Sr2Pt2Bi in C2/c
functional: r2SCAN+rVV10
Im ε_inter at ħω = 0.5 eV: 27
Im ε_inter at ħω = 0.75 eV: 16
Im ε_inter at ħω = 1 eV: 19
Im ε_inter at ħω = 1.25 eV: 18
Im ε_inter at ħω = 1.5 eV: 16
Im ε_inter at ħω = 2 eV: 17

tetragonal Sr₂MgZn in P4/mmm
functional: r²SCAN
Im ε_inter at ħω = 0.5 eV: 76
Im ε_inter at ħω = 0.75 eV: 37
Im ε_inter at ħω = 1 eV: 14
Im ε_inter at ħω = 1.25 eV: 11
Im ε_inter at ħω = 1.5 eV: 11
Im ε_inter at ħω = 2 eV: 12